Calculated properties

| crystal | symmetry | system | theory | remark | result |
|---|---|---|---|---|---|
| Ag1 As1 I6 Li2 | No. 148 | - | hybrid DFT (HSE06) | doubtful | average electron effective mass 1.25 m₀ |
| Fe2 Mn2 Ni1 Pd1 Pt2 | No. 12 | - | PET-OMat-S (machine-learned potential) | - | B0 121 GPa |
| C7H9NO2Se | No. 1 | - | HSE06+D3(BJ) | - | calculated E_gap 5.15 eV |
| Hf1 Nb2 Ni4 Si8 Ta1 | No. 107 | antiferromagnetic order between adjacent (110) planes | DFT (r2SCAN) | - | N(E) within ~0.4 eV of EF 0.566 states/eV per atom; maximum site-projected spin moment 0.000 μB |
| In2 S1 Se2 | No. 109 | at p = 2 GPa | MN12-SX | - | calculated minimum vertical band gap 2.028 eV; median energy of optical excitations 5.887 eV |
| ordered InTe0.5S0.5 | No. 123 | - | DFT (LDA) | - | N(E) within ~0.2 eV of EF 0.355 states/eV per atom; mean Fermi velocity ⟨vF⟩ 9.272 10⁵ m/s |
| Mo3VS8 | P-6m2 | +1.5% biaxial strain in the (0001) plane, other dimensions held | rev-vdW-DF2 | - | net spin moment 0.06 μB/atom |
| Ba1 Mo1 Se3 | No. 221 | - | HSE12 | - | average volume per atom 25.0 Å^3/atom |